Simulation summary

Within r2SCAN+rVV10, Pb4Te2SeS (space group R-3m) is found to have a net spin moment of 0.00 μB per atom.
Hf₄CaSr₃O₁₂ (space group Pm) was studied in HSE06, where its net spin moment equals 0.00 μB per atom.
Ti₅ON₄ (space group I4/m) was studied in r2SCAN, where its net spin moment equals 0.00 μB per atom.
Within r2SCAN, Pd5Au7 (space group C2/m) is found to have a net spin moment of 0.00 μB per atom.
Co₅Mn₃TaHfSb₅ (space group Imm2) was studied in r2SCAN (remark: the magnetic order is undecided), where its net spin moment equals 0.67 μB per atom.
AuOCl (space group R-3) was studied in HSE06+D3, where its net spin moment equals 0.00 μB per atom.
Within r2SCAN+D4, Th2CH2 (space group P-3m1) is found to have a net spin moment of 0.00 μB per atom.
Within vdW-DF-cx, NbTe₅ (space group Cmcm) is found to have a net spin moment of 0.00 μB per atom.
Within r2SCAN+rVV10, CuGaSi2As4 (space group I-4) is found to have a net spin moment of 0.00 μB per atom.
Zr₃B₃N (space group R-3m) was studied in r2SCAN, where its net spin moment equals 0.00 μB per atom.
BiOCl (space group P4/ncc) was studied in r2SCAN+rVV10, where its net spin moment equals 0.00 μB per atom.
Within r2SCAN, BiNb₇ (space group Pm-3) is found to have a net spin moment of 0.00 μB per atom.